{"formula": "Ag8In3", "sg": "C2/m", "case": "(100) surface, 4.5 Å film", "xc": "r²SCAN+D3(BJ)-ATM+SOC", "DOS within ~0.2 eV of EF [states/eV per atom]": 0.391}
{"formula": "rhombohedral trinickel diselenide", "case": "(10-10) facet, thickness t = 5.1 Å", "xc": "DFT-LDA", "DOS within ~0.2 eV of EF [states/eV per atom]": 0.953}
{"formula": "hexagonal AsHfSbZr", "sg": "P-6m2", "case": "(11-20) facet, thickness t = 7.7 Å", "xc": "HSE", "DOS within ~0.2 eV of EF [states/eV per atom]": 0.544}
{"formula": "tetragonal Al2AuBaGe", "sg": "I4mm", "xc": "r²SCAN+SOC", "DOS within ~0.2 eV of EF [states/eV per atom]": 0.274}
{"formula": "cubic Cu3Zn", "sg": "Pm-3m", "case": "(111) facet, thickness t = 4.2 Å", "xc": "HSE", "remark": "doubtful: the k-mesh, or the interpolation on it, may be too coarse", "DOS within ~0.2 eV of EF [states/eV per atom]": 0.286}
{"formula": "rhombohedral N3Y4", "sg": "R-3m", "case": "(11-20) facet, thickness t = 8.6 Å", "xc": "r²SCAN+D3(BJ)-ATM", "DOS within ~0.2 eV of EF [states/eV per atom]": 0.675}
{"formula": "monoclinic AlGa3Pt2Sc2", "sg": "Cm", "case": "(010) facet, thickness t = 4.2 Å", "xc": "r²SCAN", "DOS within ~0.2 eV of EF [states/eV per atom]": 0.689}
{"formula": "Zr2Al3", "case": "(110) film, about 9 Å thick ({210} on the underlying cubic axes), with Sn for the outermost Al", "xc": "DFT-LDA", "DOS within ~0.2 eV of EF [states/eV per atom]": 0.780}
{"formula": "Ga2V3", "case": "(100) thin film, ca. 10 Å thick", "xc": "r²SCAN", "DOS within ~0.2 eV of EF [states/eV per atom]": 0.813}
{"formula": "orthorhombic GaTi3Zn2", "sg": "Cmmm", "case": "(100) facet, thickness t = 7.9 Å", "xc": "DFT-LDA", "DOS within ~0.2 eV of EF [states/eV per atom]": 1.171}
{"formula": "rock salt cerium monoxide", "case": "(001) facet, thickness t = 12.3 Å", "xc": "WC", "DOS within ~0.2 eV of EF [states/eV per atom]": 2.366}
{"formula": "hexagonal InZr3", "sg": "P63/mmc", "xc": "HSEsol", "DOS within ~0.2 eV of EF [states/eV per atom]": 0.647}